When a recoiling O atom in Si$_{2}$N$_{2}$O (disilicon dinitride oxide) (sinoite structure, c < b < a, PKA bonded to 2 Si, 200-atom supercell, 0 K, recoil along [-0.15 1 0.99], 64° from the direction to a bonded neighbor, impact parameter 0.7 Å with the O atom 3.3 Å ahead, single trajectory, PKA energy 15.7 eV) is calculated with r²SCAN molecular dynamics, the potential energy over the perfect crystal's (at 2.45 fs) is 0.51 eV, the potential energy over the perfect crystal's (at 4.09 fs) is 1.21 eV, the potential energy over the perfect crystal's (at 5.74 fs) is 1.95 eV, the potential energy over the perfect crystal's (at 8.3 fs) is 3.41 eV, the potential energy over the perfect crystal's (at 12.88 fs) is 7.33 eV and the potential energy over the perfect crystal's (at 18.48 fs) is 10.39 eV.